We ran r2SCAN on the (210) facet of A15 SnZr₃ and found that its work function is 3.81 eV.
When the (110) facet of tetragonal Nb₃Ti₅ [P4/mmm] is calculated with PBEsol, the work function is 4.70 eV.
We ran r2SCAN on the (11-20) surface of Lu2In [P63/mmc] and found that its work function is 3.49 eV.
When the (110) facet of tetragonal NbO₄Ru [I4₁md] is calculated with r2SCAN, the work function is 6.23 eV.
When the (110) facet of orthorhombic Ge₂Pt₃ [Cmcm] is calculated with r2SCAN, the work function is 4.80 eV.
We ran r2SCAN+rVV10 on the (112̄0) facet of hexagonal Hf₅Sn₃ [P6₃/mcm] and found that its work function is 4.65 eV.
When the (100) surface of SrRuO3 [Pnma] is calculated with r2SCAN, the work function is 4.37 eV. As measured, SrRuO3 (perovskite, Pnma) has a work function of 5.2 eV.
We ran r2SCAN on the (121) facet of tetragonal Fe₄Ge [I4/m] and found that its work function is 4.61 eV.